DFT results

reconstructed fluorinated monoclinic HfO2(-111) surface bearing F, after adsorption of 3.1 HF/nm², 1.31 nm² surface cell by r2SCAN+rVV10 (remark: a rebuilt layer, which a real surface needn't reach; from a provisional projection) -> ICOHP before modification, averaged over the intact back bonds to the F and O neighbors of surface Hf that goes on to bind 1 added F -4.10 eV, avg. ICOHP of intact Hf–F/Hf–O back bonds, after modification, surface Hf with 1 added F -4.08 eV